Computed values

At the DFT-PBE level, AsTe (space group F-43m) shows an average volume per atom of 37 Å³ per atom.